DFT results

Q: What does r2SCAN give for YZr3Ir2 (No. 26)?
A: The EFG tensor eigenvalue Vzz for Y is 1.14 ×10²¹ V/m² and the Y-site field-gradient asymmetry parameter is 0.46.

Task: estimate the r2SCAN result for CsTl2GaF6 (No. 166).
Answer: EFG tensor eigenvalue Vzz for Cs -15.3 ×10²¹ V/m², Cs-site field-gradient asymmetry parameter 0.00, modulus of the cesium nuclear quadrupole coupling e²Qq/h 1.27 MHz, highest nuclear quadrupole resonance frequency of cesium 0.271 MHz, EFG tensor eigenvalue Vzz for Tl -1.43 ×10²¹ V/m² and Tl-site field-gradient asymmetry parameter 0.00

Task: estimate the r2SCAN result for LaMg2InSn (No. 63).
Answer: EFG tensor eigenvalue Vzz for La -2.77 ×10²¹ V/m², La-site field-gradient asymmetry parameter 0.03, modulus of the lanthanum nuclear quadrupole coupling e²Qq/h 13.8 MHz, highest nuclear quadrupole resonance frequency of lanthanum 2.95 MHz, EFG tensor eigenvalue Vzz for Mg 0.40 ×10²¹ V/m² and Mg-site field-gradient asymmetry parameter 0.35

Task: estimate the r2SCAN+rVV10 result for Ba2GaTeSe5 (No. 36).
Answer: EFG tensor eigenvalue Vzz for Ga -5.34 ×10²¹ V/m², Ga-site field-gradient asymmetry parameter 0.17, modulus of the gallium nuclear quadrupole coupling e²Qq/h 22.1 MHz, highest nuclear quadrupole resonance frequency of gallium 11.1 MHz, EFG tensor eigenvalue Vzz for Te -54.2 ×10²¹ V/m² and Te-site field-gradient asymmetry parameter 0.14

Q: What does r2SCAN+rVV10 give for C18H14Cl4CuN4O10 (No. 2)?
A: The EFG tensor eigenvalue Vzz for Cu is -18.9 ×10²¹ V/m², the Cu-site field-gradient asymmetry parameter is 0.53, the modulus of the copper nuclear quadrupole coupling e²Qq/h is 101 MHz and the highest nuclear quadrupole resonance frequency of copper is 52.6 MHz.

Q: What does r2SCAN+U+rVV10 give for KCaMoCl6 (No. 163)?
A: The EFG tensor eigenvalue Vzz for Cl is 10.1 ×10²¹ V/m², the Cl-site field-gradient asymmetry parameter is 0.45, the modulus of the chlorine nuclear quadrupole coupling e²Qq/h is 19.9 MHz and the highest nuclear quadrupole resonance frequency of chlorine is 10.3 MHz.

Task: estimate the r2SCAN result for ordered Hf0.5Ti0.5Mo7 (No. 65).
Answer: EFG tensor eigenvalue Vzz for Ti 0.38 ×10²¹ V/m², Ti-site field-gradient asymmetry parameter 0.20, modulus of the titanium nuclear quadrupole coupling e²Qq/h 2.27 MHz and highest nuclear quadrupole resonance frequency of titanium 0.484 MHz

Task: estimate the r2SCAN result for YNiAl (Pnma).
Answer: EFG tensor eigenvalue Vzz for Al -1.20 ×10²¹ V/m², Al-site field-gradient asymmetry parameter 0.39, modulus of the aluminum nuclear quadrupole coupling e²Qq/h 4.26 MHz and highest nuclear quadrupole resonance frequency of aluminum 1.24 MHz